DFT results

We ran DFT (r2SCAN) on Bi16CrTi15O56 in No. 2 and found that its density is 7.41 g/cm³, its energy above competing phases is 43 meV/atom and its cohesive energy is 5.41 eV/atom.
We ran r²SCAN+rVV10 on Cd3ClF5 in No. 10 and found that its density is 5.93 g/cm³, its energy above competing phases is 54 meV/atom and its cohesive energy is 3.37 eV/atom.
We ran r²SCAN+rVV10 on Y3SiN2 in No. 194 and found that its density is 5.14 g/cm³, its energy above competing phases is 159 meV/atom, its cohesive energy is 6.08 eV/atom and its states at Fermi level is 0.17 per eV per atom.
When U3Fe2Ge7 in Cmmm is calculated with DFT (r2SCAN), the density is 9.96 g/cm³, the energy above competing phases is 10 meV/atom, the cohesive energy is 4.72 eV/atom and the states at Fermi level is 0.60 per eV per atom.
When Tl16Hg7PtTe16 in No. 1 is calculated with r²SCAN+rVV10, the density is 8.78 g/cm³, the energy above competing phases is 53 meV/atom and the cohesive energy is 2.47 eV/atom.
When CsLi7(P2O7)2 in No. 2 is calculated with DFT (r2SCAN), the density is 2.81 g/cm³, the energy above competing phases is 1 meV/atom and the cohesive energy is 5.04 eV/atom.
We ran DFT (r2SCAN) on Gd3Mo6SbO24 in No. 1 and found that its density is 5.44 g/cm³, its energy above competing phases is 17 meV/atom and its cohesive energy is 5.91 eV/atom.
We ran r²SCAN+rVV10 on Cs6OBr4 in No. 167 and found that its density is 4.12 g/cm³, its energy above competing phases is 12 meV/atom and its cohesive energy is 3.05 eV/atom.
We ran DFT (r2SCAN) on HfZr4TiSi4 in P4/m and found that its density is 6.44 g/cm³, its energy above competing phases is 15 meV/atom, its cohesive energy is 6.15 eV/atom and its states at Fermi level is 0.57 per eV per atom.
When NaBa4B10O18ClF2 in No. 14 is calculated with DFT (r2SCAN), the density is 3.91 g/cm³, the energy above competing phases is -2 meV/atom and the cohesive energy is 6.40 eV/atom.
When CuAu-ordered CuInS2 in No. 115 is calculated with r²SCAN+rVV10, the density is 4.81 g/cm³, the energy above competing phases is -32 meV/atom and the cohesive energy is 3.87 eV/atom. As measured, CuInS2 (chalcopyrite, I-42d) has a density of 4.71 g/cm³.
We ran DFT (r2SCAN) on LiZrPd6 in No. 123 and found that its density is 10.00 g/cm³, its energy above competing phases is 7 meV/atom, its cohesive energy is 4.54 eV/atom and its states at Fermi level is 0.75 per eV per atom.
We ran DFT (r2SCAN) on Zr2BTe in P63/mmc and found that its density is 6.86 g/cm³, its energy above competing phases is 8 meV/atom, its cohesive energy is 5.90 eV/atom and its states at Fermi level is 0.53 per eV per atom.
When Al32B in No. 221 (spin-unpolarized) is calculated with DFT (r2SCAN), the density is 2.78 g/cm³ and the states at Fermi level is 0.363 per eV per atom.
We ran r²SCAN+rVV10 on Mn5Co3 in No. 229 and found that its density is 7.79 g/cm³, its energy above competing phases is 68 meV/atom, its cohesive energy is 4.19 eV/atom and its states at Fermi level is 0.15 per eV per atom.
We ran DFT (r2SCAN) on Ru7B3 in No. 186 and found that its density is 10.84 g/cm³, its energy above competing phases is 72 meV/atom, its cohesive energy is 6.41 eV/atom and its states at Fermi level is 0.81 per eV per atom. Experimentally, Ru7B3 (P63mc) has a density of 10.789 g/cm³ (X-ray).